Simulation summary

formula, symmetry, system, theory, remark, result
NiAgB2Br8, P-3m1, -, PBEsol+DMFT, -, largest lasting moment of a d shell in the paramagnet 0.971 μB; largest instantaneous moment of a d shell 1.018 μB
B35 FeGe, -, "+2.4% uniaxial strain along [11-20], other dimensions held", PBEsol+DMFT, -, largest lasting moment of a d shell in the paramagnet 1.241 μB; largest instantaneous moment of a d shell 2.009 μB; mass enhancement of the quasiparticles 2.732
NbPt3, "I4/mmm, No. 139", -, PBEsol+DMFT, -, largest lasting moment of a d shell in the paramagnet 0.109 μB; largest instantaneous moment of a d shell 1.707 μB; mass enhancement of the quasiparticles 1.058
Hf2FePdP2, "P-4m2, No. 115", -, PBEsol+DMFT, -, largest lasting moment of a d shell in the paramagnet 0.000 μB; largest instantaneous moment of a d shell 1.628 μB
MnPtS4, C2/m, -, PBEsol+DMFT, -, largest lasting moment of a d shell in the paramagnet 3.271 μB; largest instantaneous moment of a d shell 3.491 μB
Mg2Al2MnS6, "C2/m, No. 12", -, PBEsol+DMFT, -, largest lasting moment of a d shell in the paramagnet 4.771 μB; largest instantaneous moment of a d shell 4.794 μB
Fe2Co3Pd4, C2/m, -, PBEsol+DMFT, -, largest lasting moment of a d shell in the paramagnet 2.724 μB; largest instantaneous moment of a d shell 2.889 μB
BaLaMn2S5, "P4/mmm, No. 123", at 2 GPa, PBEsol+DMFT, -, largest lasting moment of a d shell in the paramagnet 3.773 μB; largest instantaneous moment of a d shell 3.910 μB
anti-CdI2-type Ti2O, -, +6.75% shear strain between [0001] and [1-100], PBEsol+DMFT, -, largest lasting moment of a d shell in the paramagnet 0.050 μB; largest instantaneous moment of a d shell 1.576 μB; mass enhancement of the quasiparticles 1.225
HfZr3Mo2Si4, "Amm2, No. 38", -2% biaxial strain in the (001) plane, PBEsol+DMFT, -, largest lasting moment of a d shell in the paramagnet 0.072 μB; largest instantaneous moment of a d shell 1.733 μB; mass enhancement of the quasiparticles 1.058
MnCoZn4, "Immm, No. 71", -, PBEsol+DMFT, -, largest lasting moment of a d shell in the paramagnet 3.174 μB; largest instantaneous moment of a d shell 3.354 μB
CaFeIrGe2, "I-4m2, No. 119", +1.5% biaxial strain in the (100) plane, PBEsol+DMFT, -, largest lasting moment of a d shell in the paramagnet 1.450 μB; largest instantaneous moment of a d shell 2.148 μB; mass enhancement of the quasiparticles 2.498
InCoI3, "C2/m, No. 12", -, PBEsol+DMFT, -, largest lasting moment of a d shell in the paramagnet 2.886 μB; largest instantaneous moment of a d shell 2.909 μB
ordered MnSe0.5Te0.5, "P3m1, No. 156", on the lattice of Cd2SeTe, PBEsol+DMFT, -, largest lasting moment of a d shell in the paramagnet 4.871 μB; largest instantaneous moment of a d shell 4.884 μB
PbMoSe3Te, "Pm, No. 6", -, PBEsol+DMFT, -, largest lasting moment of a d shell in the paramagnet 0.219 μB; largest instantaneous moment of a d shell 1.821 μB; mass enhancement of the quasiparticles 1.071
NiCuAsO, P4/nmm, -, PBEsol+DMFT, -, largest lasting moment of a d shell in the paramagnet 0.458 μB; largest instantaneous moment of a d shell 1.034 μB; mass enhancement of the quasiparticles 2.264
FeZn2InN, "P4/mmm, No. 123", -, PBEsol+DMFT, not the ground state, largest lasting moment of a d shell in the paramagnet 1.158 μB; largest instantaneous moment of a d shell 2.106 μB; mass enhancement of the quasiparticles 2.160
Fe2BC3, "Fmm2, No. 42", on the lattice of Ru2BC3, PBEsol+DMFT, -, largest lasting moment of a d shell in the paramagnet 2.126 μB; largest instantaneous moment of a d shell 2.500 μB
Zr2CoNi, "Amm2, No. 38", -1% uniaxial strain along [001], PBEsol+DMFT, -, largest lasting moment of a d shell in the paramagnet 0.099 μB; largest instantaneous moment of a d shell 1.432 μB; mass enhancement of the quasiparticles 1.117
Co5PdPt2, "R3m, No. 160", -, PBEsol+DMFT, -, largest lasting moment of a d shell in the paramagnet 1.378 μB; largest instantaneous moment of a d shell 1.827 μB; mass enhancement of the quasiparticles 2.817
Au2NiSn, "R3m, No. 160", +5.4% shear strain between [1-100] and [0001], PBEsol+DMFT, -, largest lasting moment of a d shell in the paramagnet 0.166 μB; largest instantaneous moment of a d shell 0.974 μB; mass enhancement of the quasiparticles 1.460
TaMnCoRh, I-4m2, -, PBEsol+DMFT, -, largest lasting moment of a d shell in the paramagnet 2.237 μB; largest instantaneous moment of a d shell 2.823 μB
CuO, R3m, +2.4% biaxial strain in the (0001) plane, PBEsol+DMFT, -, largest lasting moment of a d shell in the paramagnet 0.940 μB; largest instantaneous moment of a d shell 0.974 μB
MnRu2Ga, R-3m, +1.5% biaxial strain in the (10-10) plane, PBEsol+DMFT, -, largest lasting moment of a d shell in the paramagnet 2.902 μB; largest instantaneous moment of a d shell 3.216 μB